{"formula": "ordered Ba0.75Sr0.25ZrO3", "sg": "#229", "xc": "GGA-PBE", "highest zone-center phonon frequency of the computed cell [cm^-1]": 752.6}
{"formula": "diamond cubic Si", "xc": "GGA-PBEsol", "highest zone-center phonon frequency of the computed cell [cm^-1]": 509.8}
{"formula": "stishovite (SiO2)", "sg": "#136", "xc": "r²SCAN", "highest zone-center phonon frequency of the computed cell [cm^-1]": 957.0}
{"formula": "SnSiGeO6", "sg": "#3", "xc": "LDA", "highest zone-center phonon frequency of the computed cell [cm^-1]": 1123}
{"formula": "Cs2GeF6", "sg": "#164", "xc": "GGA-PBEsol", "highest zone-center phonon frequency of the computed cell [cm^-1]": 568.8}
{"formula": "W3Te2S4", "case": "2D sheet", "xc": "PET-OMat-S (machine-learned potential)", "highest zone-center phonon frequency of the computed cell [cm^-1]": 391.2}
{"formula": "ordered Al0.25Ga0.75BNAs", "sg": "#187", "xc": "MACE-MPA-0+D3(BJ) (machine-learned potential)", "highest zone-center phonon frequency of the computed cell [cm^-1]": 740.7}
{"formula": "ordered In0.5Ga0.5Te0.25S0.75", "sg": "#160", "xc": "MACE-MPA-0+D3(BJ) (machine-learned potential)", "highest zone-center phonon frequency of the computed cell [cm^-1]": 304.3}
{"formula": "MgVAsO6", "sg": "Cm", "xc": "PET-OMat-S (machine-learned potential)", "highest zone-center phonon frequency of the computed cell [cm^-1]": 944.4}
{"formula": "ordered Mg0.5Cd0.5O", "sg": "#115", "xc": "SCAN", "highest zone-center phonon frequency of the computed cell [cm^-1]": 525.5, "energy relative to the composition-weighted average of CdO and MgO in their F-43m forms [meV per atom]": 6.016}
{"formula": "ordered InAs0.5P0.25Sb0.25", "sg": "#82", "xc": "GFN1-xTB (tight binding)", "highest zone-center phonon frequency of the computed cell [cm^-1]": 317.3, "energy relative to the composition-weighted average of In4P3Sb and In4As3Sb in their I-42m forms [meV per atom]": -8.929}
{"formula": "chalcopyrite ZnSnP2", "sg": "#122", "xc": "GGA-PBEsol", "highest zone-center phonon frequency of the computed cell [cm^-1]": 350.1}
{"formula": "BP", "case": "sheet", "xc": "GGA-PBEsol", "highest zone-center phonon frequency of the computed cell [cm^-1]": 966.8}
{"formula": "BaCaTiNbO6", "sg": "#99", "xc": "MACE-MPA-0 (machine-learned potential)", "highest zone-center phonon frequency of the computed cell [cm^-1]": 585.6}
{"formula": "BaSrRuSnO6", "sg": "#82", "xc": "MACE-MPA-0 (machine-learned potential)", "highest zone-center phonon frequency of the computed cell [cm^-1]": 649.2, "energy relative to the composition-weighted average of Sr2RuSnO6 and Ba2RuSnO6 in their I4/m forms [meV per atom]": 8.687}
{"formula": "ordered ZrGe0.5Si0.5O4", "sg": "#6", "xc": "GGA-PBEsol", "highest zone-center phonon frequency of the computed cell [cm^-1]": 855.3}